Calculated properties

1. V3N in P6322, on the lattice of W3N: DFT (LDA) density of states within about 0.2 eV of the Fermi energy 1.034 states/eV per atom
2. Sr2IrRuFe2Si4 in #21: MACE-MPA-0 (machine-learned potential) ΔH_f -0.56 eV/atom